DFT results

Task: estimate the r²SCAN+rVV10 result for a surface N atom (bonded to 2 H and Si, and to Hf of the adsorbate; donating an H bond to N; level with the adsorbate-free surface's top heavy atom; one of 3 alike) beside the adsorbed product of the step N-H* + HfI4 → N-HfI3* + HI on β-Si3N4 (0001) facet functionalized with NH2 at 6.0/nm² and NH at 6.0/nm² (adsorption density 0.67 nm⁻²) (remark: the product may have lower forms).
Answer: shortest bond length N-H 1.01 Å, longest bond length N-H 1.02 Å, bond length N-Si 1.75 Å, bond length N-Hf (to the adsorbate) 2.37 Å and hydrogen-bond length from H to its acceptor (donated to N) 2.20 Å